Calculated properties

HSE gives Nd2Mo3O12 (C2/c) (remark: 4f moments left out) a net magnetic moment of 0.00 μB/atom.
In experiments on Bi2 Te3 (R-3m), the formation enthalpy is -77.4 kJ/mol (298 K). r²SCAN+rVV10 gives Bi2 Te3 (Pnma) a formation energy of -0.22 eV/atom.
r²SCAN gives C3 Hf2 Mo2 (R-3m) a formation energy of -0.61 eV/atom.
r²SCAN, from the optical spectrum gives Ge2 La1 Ni1 (Cmcm) a plasma energy of the free electrons of 4.26 eV.